Computed values

P_In-Mg_In in zinc-blende indium phosphide (space group F-43m) (q = +1) was studied in r2SCAN, where its Q_P (Bader, single atom at r = 4.1 Å from the defect centre) equals -0.55 e, its Q_P (Bader, single atom at r = 4.3 Å from the defect centre) equals -1.05 e, its Q_In (Bader, single atom at r = 4.6 Å from the defect centre) equals 0.82 e and its mean QTAIM charge q(In) of 3 atoms 5.5 Å from the centre of the defect equals 0.82 e.